DFT results

We ran r²SCAN+rVV10 on KYI3 (P63/m) and found that its magnetic moment is 0.00 μB/atom.

We ran r²SCAN on RaPd2Hg2 (I4/mmm) and found that its formation energy is -0.44 eV/atom.

We ran PBEsol with the coupling to phonons on Au2InPb3 (P-4m2) and found that its Sommerfeld coefficient γ is 10.62 mJ/(mol K²).

We ran r²SCAN+rVV10 on Ba2HOBr (Cmme) and found that its magnetic moment is 0.00 μB/atom.

We ran r²SCAN on BaVN2 (Cmce) and found that its share of the heat-carrying phonons' scattering that is by four-phonon collisions at 300 K by the Boltzmann equation in r2SCAN is 8 %.

When RhVO4 (I41md) is calculated with r²SCAN, the magnetic moment is 0.00 μB/atom.

When GaPBr (P-3m1) is calculated with r²SCAN+rVV10 (remark: or more), the electron mass in the heaviest direction is 50 mₑ.

We ran r²SCAN, from the optical spectrum on BaIr2P2 (I4/mmm) and found that its plasma energy of the free electrons is 4.31 eV.